First-principles data

Crystal & Symmetry & System & Method & Remark & Energy relative to its best terrace site [eV] \\
\hline
Cu & Fm-3m, No. 225 & adsorbed I* on the (111) facet, stepped (557) face without reconstruction, close-packed A ledges with square microfacets, 12.4 Å terrace width, one I adatom per 7.6 Å of ledge, sitting in an hcp hollow halfway across the terrace and binding 3 terrace Cu atoms & r²SCAN+rVV10 on rescaled PBEsol geometries & not checked against measurements & 0.03 \\